First-principles data

Q: What does DFT (r2SCAN) give for Eu(OH)2·H2O (P21/m)?
A: The shortest O–H bond length is 0.96 Å and the shortest Eu–O bond length is 2.51 Å.

Task: estimate the DFT (r2SCAN) result for tetragonal LaAu8Ga4 (I4/mmm, no. 139).
Answer: NN Ga–Ga separation 2.71 Å, shortest Au–Ga bond length 2.72 Å and shortest La–Au bond length 3.17 Å

Q: What does DFT (r2SCAN) give for tetragonal BaZnAm2S5 (I4/mcm, no. 140)?
A: The shortest Zn–S bond length is 2.29 Å, the shortest Am–S bond length is 2.74 Å and the shortest Ba–S bond length is 3.35 Å.

Task: estimate the DFT (r2SCAN) result for triclinic NpB12H12 (P1, no. 1).
Answer: shortest B–H bond length 1.18 Å and shortest Np–H bond length 2.40 Å

Task: estimate the DFT (r2SCAN) result for orthorhombic Hf3Mo2Zn (Cmmm, no. 65).
Answer: shortest Hf–Mo bond length 2.80 Å and shortest Hf–Zn bond length 2.89 Å

Q: What does DFT (r2SCAN) give for Ca3Ga2GeSi (Imm2)?
A: The NN Ga–Ga separation is 2.41 Å, the shortest Ga–Si bond length is 2.45 Å, the shortest Ga–Ge bond length is 2.49 Å, the shortest Ca–Ga bond length is 3.10 Å and the shortest Ca–Ge bond length is 3.12 Å.

Q: What does DFT (r2SCAN) give for tetragonal HfCoBC (P4/nmm, no. 129)?
A: The shortest B–C bond length is 1.56 Å, the shortest Co–B bond length is 2.02 Å and the shortest Hf–C bond length is 2.19 Å.

Q: What does DFT (r2SCAN) give for vuagnatite (CaAlSiO4(OH))?
A: The shortest H–O bond length is 1.02 Å, the shortest Si–O bond length is 1.62 Å, the shortest Al–O bond length is 1.84 Å and the shortest Ca–O bond length is 2.32 Å.

Task: estimate the r²SCAN+rVV10 result for orthorhombic Sb (Pmma, no. 51).
Answer: NN Sb–Sb separation 2.92 Å

Task: estimate the DFT (r2SCAN) result for monoclinic SrCaY2S4 (P2/m, no. 10).
Answer: shortest Y–S bond length 2.76 Å, shortest Ca–S bond length 2.86 Å and shortest Sr–S bond length 2.91 Å

Task: estimate the r²SCAN+rVV10 result for triclinic C12H16Cl2MnN2O3 (P-1, no. 2).
Answer: shortest H–O bond length 0.98 Å, shortest H–C bond length 1.08 Å, shortest N–C bond length 1.34 Å, shortest H–Cl bond length 2.01 Å, shortest N–Mn bond length 2.20 Å and shortest Mn–Cl bond length 2.48 Å

Task: estimate the r²SCAN+U result for KPbPuBr6 (P42nm).
Answer: shortest Pu–Br bond length 2.89 Å, shortest Pb–Br bond length 3.02 Å and shortest K–Br bond length 3.20 Å

Task: estimate the DFT (r2SCAN) result for orthorhombic Nb12ZnAl3 (Pmmm, no. 47).
Answer: NN Nb–Nb separation 2.55 Å, shortest Nb–Al bond length 2.88 Å and shortest Nb–Zn bond length 2.89 Å

Task: estimate the r²SCAN+rVV10 result for RbKBr2 (P4/mmm).
Answer: shortest K–Br bond length 3.35 Å and shortest Rb–Br bond length 3.35 Å

Task: estimate the DFT (r2SCAN) result for Sr5AuZn4 (P4/mmm).
Answer: shortest Sr–Au bond length 3.31 Å and shortest Sr–Zn bond length 3.34 Å

Q: What does r²SCAN+rVV10 give for monoclinic RbNbOBr2Cl2 (C2, no. 5)?
A: The shortest Nb–O bond length is 1.75 Å, the shortest Nb–Cl bond length is 2.39 Å, the shortest Nb–Br bond length is 2.56 Å and the shortest Rb–Cl bond length is 3.31 Å.

Task: estimate the DFT (r2SCAN) result for tetragonal Ce2CoIn8 (P4/mmm, no. 123).
Answer: shortest Co–In bond length 2.74 Å, NN In–In separation 2.87 Å and shortest Ce–In bond length 3.27 Å

Task: estimate the DFT (r2SCAN) result for Ta4W5 (P-3m1).
Answer: NN W–W separation 2.70 Å and shortest Ta–W bond length 2.75 Å

Q: What does r²SCAN+U give for triclinic Mg2CrV3O11 (P-1, no. 2)?
A: The shortest V–O bond length is 1.63 Å, the shortest Cr–O bond length is 1.90 Å and the shortest Mg–O bond length is 2.03 Å.

Q: What does r²SCAN+rVV10 give for monoclinic Ba6IrP2Br3 (C2/m, no. 12)?
A: The shortest Ba–Ir bond length is 3.05 Å, the shortest Ba–P bond length is 3.16 Å and the shortest Ba–Br bond length is 3.45 Å.

Q: What does r²SCAN+rVV10 give for trigonal Pb5Bi2Se8 (P-3m1, no. 164)?
A: The shortest Bi–Se bond length is 2.87 Å and the shortest Pb–Se bond length is 3.05 Å.

Task: estimate the DFT (r2SCAN) result for MgAu14Ga (P4/mmm).
Answer: NN Au–Au separation 2.87 Å, shortest Au–Ga bond length 2.87 Å and shortest Mg–Au bond length 2.87 Å

Task: estimate the r²SCAN+rVV10 result for triclinic FeIn2TeSe3 (P1, no. 1).
Answer: shortest Fe–Se bond length 2.45 Å, shortest In–Se bond length 2.60 Å and shortest Fe–Te bond length 2.63 Å

Q: What does DFT (r2SCAN) give for cubic Hf2Ni21B6 (Fm-3m, no. 225)?
A: The shortest Ni–B bond length is 2.06 Å, the NN Ni–Ni separation is 2.38 Å and the shortest Hf–Ni bond length is 2.46 Å.

Task: estimate the DFT (r2SCAN) result for rhombohedral LaMg2Pd4Zn (R-3m, no. 166).
Answer: shortest Pd–Zn bond length 2.57 Å, shortest Mg–Pd bond length 2.65 Å and shortest La–Pd bond length 3.13 Å

Q: What does DFT (r2SCAN) give for tetragonal Ba2PdPt3Al4 (P-4m2, no. 115)?
A: The shortest Pd–Al bond length is 2.54 Å, the shortest Pt–Al bond length is 2.54 Å and the shortest Ba–Pd bond length is 3.40 Å.

Q: What does DFT (r2SCAN) give for tetragonal Zr2CoCu (P4/mmm, no. 123)?
A: The shortest Zr–Co bond length is 2.79 Å and the shortest Zr–Cu bond length is 2.82 Å.

Q: What does DFT (r2SCAN) give for rhombohedral Sr4MgIn2 (R-3m, no. 166)?
A: The shortest Sr–In bond length is 3.45 Å and the shortest Sr–Mg bond length is 3.55 Å.

Q: What does DFT (r2SCAN) give for monoclinic Y4NiSe2S (P2/m, no. 10)?
A: The shortest Y–Ni bond length is 2.71 Å, the shortest Y–S bond length is 2.79 Å and the shortest Y–Se bond length is 2.89 Å.

Q: What does DFT (r2SCAN) give for CuInO3 (R3m)?
A: The shortest Cu–O bond length is 1.84 Å and the shortest In–O bond length is 2.16 Å.

Q: What does DFT (r2SCAN) give for tetragonal Ti2RuIr (P4/mmm, no. 123)?
A: The shortest Ti–Ir bond length is 2.67 Å and the shortest Ti–Ru bond length is 2.67 Å.

Q: What does DFT (r2SCAN) give for cubic AgIn5O8 (F-43m, no. 216)?
A: The shortest In–O bond length is 2.14 Å and the shortest Ag–O bond length is 2.24 Å.